First-principles data

- rhombohedral AgFeOS [R3m]: PBE DOS near E_F (about ±0.2 eV) 0.638 states/eV per atom, average Fermi velocity 2.512 10⁵ m/s, spin polarization P close to the Fermi level -41.85 %, maximum local spin moment 2.354 μ_B
- tetragonal HfNbW2Mo4 [P4/mmm]: rSCAN DOS near E_F (about ±0.2 eV) 0.565 states/eV per atom
- MoAl [Cmmm], +4.5% uniaxial strain along [100], other dimensions held: r²SCAN DOS near E_F (about ±0.2 eV) 0.607 states/eV per atom, uniaxial tensile stress (negative in compression) 11.33 GPa
- IrCoSi4 [R-3m], at 1.5 GPa: r²SCAN DOS near E_F (about ±0.2 eV) 0.296 states/eV per atom
- orthorhombic ordered TiSi0.75Ge0.25 [Fmmm]: LAK DOS near E_F (about ±0.2 eV) 0.547 states/eV per atom
- hexagonal AlSn2N [P6_3/mmc]: PBE (remark: doubtful: the k-mesh, or the interpolation on it, may be too coarse) DOS near E_F (about ±0.2 eV) 0.422 states/eV per atom
- cubic K2AgCoF6 [Fm-3m]: PBE DOS near E_F (about ±0.2 eV) 0.991 states/eV per atom, spin polarization P close to the Fermi level -69.78 %, maximum local spin moment 2.669 μ_B
- monoclinic ordered Ba0.5Ca0.5Sb2 [Pm], -1% isotropic strain within the (100) plane: PBEsol DOS near E_F (about ±0.2 eV) 0.270 states/eV per atom, strain energy 1.145 meV/atom, mean in-plane normal stress in the tension-positive convention -0.615 GPa
- tetragonal Ag3In2Sn [P4/mmm], +0.75% uniaxial deformation along [100]: LAK DOS near E_F (about ±0.2 eV) 0.341 states/eV per atom
- SnVS4, freestanding sheet: PBE DOS near E_F (about ±0.2 eV) 0.423 states/eV per atom, spin polarization P close to the Fermi level 70.58 %, maximum local spin moment 0.806 μ_B
- cubic Ta [Im-3m]: PBEsol DOS near E_F (about ±0.2 eV) 1.309 states/eV per atom, average Fermi velocity 6.097 10⁵ m/s, G_Hill 71.50 GPa, E_VRH 192.4 GPa, single-crystal elastic constant C11 288.9 GPa, single-crystal elastic constant C12 166.8 GPa [experimental value: shear modulus 68.65 GPa, Young's modulus 190 GPa (bcc, 293 K), C11 267 GPa (bcc, single crystal, 298 K), C12 157.4 GPa (single crystal, 300 K, adiabatic)]
- L12 Cu3Ag [Pm-3m], (001)-plane biaxial strain: +2%, cell clamped out of plane: TPSS DOS near E_F (about ±0.2 eV) 0.285 states/eV per atom, strain energy 5.487 meV/atom, mean in-plane normal stress in the tension-positive convention 5.441 GPa
- NbWMoS6, freestanding sheet: r²SCAN DOS near E_F (about ±0.2 eV) 0.321 states/eV per atom
- LiTiTe2 [P-3m1]: revTPSS DOS near E_F (about ±0.2 eV) 0.425 states/eV per atom, average Fermi velocity 2.581 10⁵ m/s, spin polarization P close to the Fermi level 39.11 %, maximum local spin moment 0.747 μ_B
- hexagonal FeSi [P6_3/mmc], wurtzite starting geometry: vdW-DF DOS near E_F (about ±0.2 eV) 0.982 states/eV per atom, average Fermi velocity 2.880 10⁵ m/s, spin polarization P close to the Fermi level -53.73 %, maximum local spin moment 1.786 μ_B
- orthorhombic TiSi [Cmmm], +1.5% isotropic strain within the (010) plane: RPBE DOS near E_F (about ±0.2 eV) 0.560 states/eV per atom, strain energy 3.230 meV/atom, mean in-plane normal stress in the tension-positive convention 2.506 GPa